Q: What does PET-OMAD-S (machine-learned potential) give for the (100) surface of NbIr (Pmma) (20.5 Å film)?
A: The surface energy γ is 2.39 J/m2.

Q: What does PBEsol+SOC give for the (100) face of lanthanum ruthenium iron silicide LaRuFeSi2 (I-4m2) (4.1 Å thick film)?
A: The surface energy γ is 2.02 J/m2.

Q: What does r2SCAN+rVV10 give for a Fe dopant on a Mn site (Fe(Mn)) in Mn3Al10 intermetallic (P6_3/mmc) (on 1 of 6 sublattice sites)?
A: The substitution energy E_sub is 0.02 eV.

Q: What does r2SCAN+SOC give for Nb2PdPtGe2 (Pmc21)?
A: The mean density of states in a window of roughly ±0.4 eV centred on EF is 0.548 states/eV per atom and the alloy formation enthalpy from the Pnma parent compounds NbPtGe and NbPdGe is -6.269 meV per atom.